Calculated properties

With DFT-LDA, we obtain for Bi₂GaAu [P4/mmm] (remark: doubtful) a density of electronic states g(E) within roughly 0.2 eV on either side of the Fermi level of 0.453 states/eV per atom and an average Fermi velocity of 9.713 10⁵ m/s. Calculations on Ge [Ia-3] with GGA-PBE yield a density of electronic states g(E) within roughly 0.2 eV on either side of the Fermi level of 0.197 states/eV per atom, an arithmetic mean of the Voigt and Reuss shear moduli of 37.37 GPa, an E_Hill of 92.34 GPa and a relative energy (diamond lattice taken as zero) of 135.7 meV/atom. Measurements on Ge (Fd-3m) find a shear modulus of 56.4 GPa (treated as isotropic solid) and a Young's modulus of 138 GPa. With SCAN, we obtain for PbSi₃C₂Ge₂ [Cmm2] a density of electronic states g(E) within roughly 0.2 eV on either side of the Fermi level of 0.254 states/eV per atom. With AM05, we obtain for PbFe₂BaO₆ [P4/mmm] (at the lattice parameters of SrFe₂PbO₆) a density of electronic states g(E) within roughly 0.2 eV on either side of the Fermi level of 0.241 states/eV per atom, an electron spin polarization in an energy window around EF of -7.91 % and a maximum atom-resolved spin moment of 2.911 Bohr magnetons. Calculations on CoTiSi [P-62m] (-3% strain along [1-100], no Poisson relaxation) with GGA-PBE yield a density of electronic states g(E) within roughly 0.2 eV on either side of the Fermi level of 0.696 states/eV per atom, an energy relative to the unstrained structure of 12.40 meV/atom and a uniaxial stress (tension positive) of -10.24 GPa. With GGA-PBEsol, we obtain for CuCoMn₂Sb₂ [P-4m2] (-1.5% biaxial strain parallel to (100)) a density of electronic states g(E) within roughly 0.2 eV on either side of the Fermi level of 0.291 states/eV per atom, an electron spin polarization in an energy window around EF of 81.14 %, a maximum atom-resolved spin moment of 3.572 Bohr magnetons, an energy relative to the unstrained structure of 4.818 meV/atom and an average of the two in-plane principal stresses (tension taken as positive) of -3.063 GPa. Calculations on a freestanding sheet of SbPbPCl with GGA-PBE (remark: doubtful) yield a density of electronic states g(E) within roughly 0.2 eV on either side of the Fermi level of 0.310 states/eV per atom. With DFT-LDA, we obtain for InBP₂ [R3m] a density of electronic states g(E) within roughly 0.2 eV on either side of the Fermi level of 0.098 states/eV per atom, an arithmetic mean of the Voigt and Reuss shear moduli of 44.28 GPa, an E_Hill of 114.2 GPa, an elastic modulus C11 of 125.1 GPa, an elastic modulus C12 of 50.43 GPa and an elastic modulus C13 of 64.94 GPa. Calculations on Ni₂Pt₂GeSi₃ [Pm] (+1.6% biaxial strain parallel to (001)) with GGA-PBE yield a density of electronic states g(E) within roughly 0.2 eV on either side of the Fermi level of 0.321 states/eV per atom. With GGA-PBE, we obtain for CuGaSi [F-43m] (on the lattice of AgGaSi) a density of electronic states g(E) within roughly 0.2 eV on either side of the Fermi level of 0.326 states/eV per atom and an average Fermi velocity of 8.852 10⁵ m/s. With rSCAN, we obtain for Ti5NiBSi2 [Amm2] a density of electronic states g(E) within roughly 0.2 eV on either side of the Fermi level of 0.850 states/eV per atom. Calculations on AgZr₂ [I4/mmm] with DFT-LDA yield a density of electronic states g(E) within roughly 0.2 eV on either side of the Fermi level of 0.651 states/eV per atom and an average Fermi velocity of 4.167 10⁵ m/s. Calculations on Sn₃CuO₄ [P4mm] (at 1.5 gigapascals) with r2SCAN+rVV10 yield a density of electronic states g(E) within roughly 0.2 eV on either side of the Fermi level of 0.197 states/eV per atom. With r2SCAN+rVV10, we obtain for WVCN [R3m] a density of electronic states g(E) within roughly 0.2 eV on either side of the Fermi level of 0.430 states/eV per atom and an average Fermi velocity of 4.613 10⁵ m/s. Calculations on Al₂CuNi [P2/m] (biaxially strained by +1% in the (001) plane, cell otherwise fixed) with GGA-PBEsol yield a density of electronic states g(E) within roughly 0.2 eV on either side of the Fermi level of 0.368 states/eV per atom, an average Fermi velocity of 6.647 10⁵ m/s, an energy relative to the unstrained structure of 2.605 meV/atom and an average of the two in-plane principal stresses (tension taken as positive) of 3.299 GPa. With LDA (VWN), we obtain for Ti₂TaZrSi₄ [Pmmm] a density of electronic states g(E) within roughly 0.2 eV on either side of the Fermi level of 0.565 states/eV per atom. With GGA-PBEsol, we obtain for Al₄CuNi [P4/mmm] a density of electronic states g(E) within roughly 0.2 eV on either side of the Fermi level of 0.337 states/eV per atom. Calculations on VWC₂ [Pmm2] (biaxially strained by -2.25% in the (100) plane, cell otherwise fixed) with revPBE yield a density of electronic states g(E) within roughly 0.2 eV on either side of the Fermi level of 0.716 states/eV per atom, an average Fermi velocity of 3.085 10⁵ m/s, an energy relative to the unstrained structure of 24.05 meV/atom and an average of the two in-plane principal stresses (tension taken as positive) of -18.07 GPa. Calculations on BiCuS₂ [P3m1] with DFT-LDA yield a density of electronic states g(E) within roughly 0.2 eV on either side of the Fermi level of 0.516 states/eV per atom and an average Fermi velocity of 3.770 10⁵ m/s. With GGA-PBEsol, we obtain for Ta₃VP₄ [Pmm2] (at the lattice parameters of VMo₃P₄) a density of electronic states g(E) within roughly 0.2 eV on either side of the Fermi level of 0.197 states/eV per atom. With GGA-PBE, we obtain for NiCuSe₂ [P3m1] a density of electronic states g(E) within roughly 0.2 eV on either side of the Fermi level of 0.990 states/eV per atom and an average Fermi velocity of 3.654 10⁵ m/s. Calculations on rhombohedral Ni₃Se₂ [R32] with GGA-PBE yield a density of electronic states g(E) within roughly 0.2 eV on either side of the Fermi level of 0.444 states/eV per atom. With revTPSS, we obtain for PbLi₃ [Fm-3m] a density of electronic states g(E) within roughly 0.2 eV on either side of the Fermi level of 0.323 states/eV per atom and an average Fermi velocity of 8.359 10⁵ m/s. Calculations on ZrW2 [Fd-3m] (+2.4% uniaxial strain along [111]) with PW91 yield a density of electronic states g(E) within roughly 0.2 eV on either side of the Fermi level of 0.467 states/eV per atom, an energy relative to the unstrained structure of 8.021 meV/atom and a uniaxial stress (tension positive) of 5.817 GPa.